We ran r2SCAN with spin-orbit coupling on orthorhombic MgOsIr₂ (space group Imm2) and found that its average band spin splitting at the Fermi energy calculated with r2SCAN is 134 meV.
We ran r2SCAN with spin-orbit coupling on MgRhIr2 (space group Imm2) and found that its average band spin splitting at the Fermi energy calculated with r2SCAN is 105 meV.